| Formula | Case | Functional | Remark | Result |
|---|---|---|---|---|
| Zr diffusing along a symmetric Σ5 (310)[001] tilt boundary in BCC molybdenum | - | DFT-PBEsol | the same calculation in r2SCAN missed its lab check | substitutional zirconium energy relative to the most stable zirconium state there 0.00 eV; ΔE(Zr_Mo–V_Mo) vs. the lowest-energy Zr configuration there 1.03 eV; energy difference between the Zr interstitial or interstitialcy and the most stable state of Zr there 1.98 eV |
| Zr transport along the coincidence interface of Mo(110) with TiN(111), Ti-terminated | domain-matched at 14:13 surface unit cells, 0.8° twist, TiN carrying strains of 0.2% and -2.7% | DFT-PBEsol | the same calculation in r2SCAN missed its lab check; an idealized interface | substitutional zirconium energy relative to the most stable zirconium state there 0.00 eV; ΔE(Zr_Mo–V_Mo) vs. the lowest-energy Zr configuration there 2.41 eV |
| boundary diffusion of Zr along the commensurate (coincidence) Cu(111)/3C-SiC(111) interface, Si termination | domain-matched at 13:9 surface unit cells, 13.9° twist, SiC carrying strains of -1.4% and -1.4% | RPBE | the same calculation in r2SCAN missed its lab check; an idealized interface | substitutional zirconium energy relative to the most stable zirconium state there 0.00 eV |
| Zr lattice diffusion in face-centred cubic Al | - | DFT-PBEsol | the same calculation in r2SCAN missed its lab check | substitutional zirconium energy relative to the most stable zirconium state there 0.00 eV; ΔE(Zr_Al–V_Al) vs. the lowest-energy Zr configuration there 0.65 eV |
| migration of Zr along a Σ3 [1-10](112) symmetric tilt grain boundary in fcc-Cu | - | RPBE | the same calculation in r2SCAN missed its lab check | substitutional zirconium energy relative to the most stable zirconium state there 0.00 eV; ΔE(Zr_Cu–V_Cu) vs. the lowest-energy Zr configuration there 0.33 eV; energy difference between the Zr interstitial or interstitialcy and the most stable state of Zr there 0.92 eV |